Computed values

CuWNi<sub>2</sub> (space group P4/mmm) was studied in vdW-DF-C09, where its N(E) within ~0.2 eV of E<sub>F</sub> equals 0.560 states/eV per atom and its mean carrier speed at the Fermi energy equals 4.171 10⁵ m/s.
Al<sub>4</sub>ZrY (space group F-43m) was studied in hybrid DFT (HSE06), where its ΔH<sub>f</sub> equals -0.58 eV/atom.
ordered WTiS<sub>3.5</sub>Se<sub>0.5</sub> (space group P3m1) (ε<sub>biax</sub> = +3% in the (0001) plane) was studied in HSE06+D3(BJ), where its volume equals 18.5 Å^3/atom.
Within hybrid DFT (HSE06), SnHgAg<sub>2</sub>STe<sub>3</sub> (space group Cm) is found to have a calculated E<sub>gap</sub> of 0.48 eV.